First-principles data

When tetragonal Ba4Hf3O10 (I4/mmm) (uniaxially strained by -3% along [001]) is calculated with hybrid DFT (HSE06), the average Poisson strain is 0.681 %.
We ran DFT (r2SCAN) on tetragonal Sr2Pt4AgSb3 (P-4m2) (uniaxially strained by -1.5% along [001]) and found that its average Poisson strain is 0.702 %.
When trigonal Sb2Ga2SSe5 (P-3m1) (uniaxially strained by +1% along [11-20]) is calculated with r2SCAN+D3(BJ), the average Poisson strain is -0.278 %.
We ran DFT (r2SCAN) on MgCdZn2O4 (R3m) (+2% uniaxial strain along [0001]) and found that its average Poisson strain is -0.609 %.
When hexagonal LiYbCd (P-6m2) (uniaxially strained by -1.5% along [11-20]) is calculated with DFT (r2SCAN), the average Poisson strain is 0.508 %.
When tetragonal IrPtNi2Al4 (I4mm) (uniaxially strained by +1.5% along [110]) is calculated with DFT (r2SCAN), the average Poisson strain is -0.659 %.
When hexagonal TiSiC2 (P63mc) (uniaxially strained by -0.75% along [11-20]) is calculated with DFT (r2SCAN), the average Poisson strain is 0.168 %.
When trigonal NbSi2O6 (P-31m) (uniaxially strained by +1.5% along [0001]) is calculated with DFT (r2SCAN), the average Poisson strain is -0.357 %.